* interstitial O in amorphous In-Ga-Zn-O with an In:Ga:Zn atomic ratio of 3:2:1, at a site where it rests at charge 0 as a peroxide ion, with O bonded to Ga at 1.86 Å, In at 2.18 Å, and O bonded to Ga at 2.16 Å, In at 2.17 Å: HSE06 (relaxed in HSE06) (remark: a learned potential made the glass; not checked against measurements, and a related check on crystals missed; one site in one model; includes a lasting rearrangement of the glass) effective correlation energy U -0.80 eV
* V_Si near the Si₄O₅N₂/Si(001) interface, 5.0 Å into the Si from interface 2, at a site bonded to 4 Si: r²SCAN (remark: one site in one model; the defect moves or rebonds away from this site; a nearby site is lower; a lower state of another sort isn't counted; the same calculation in HSE06 missed its lab check) effective correlation energy U (charge 0) 0.58 eV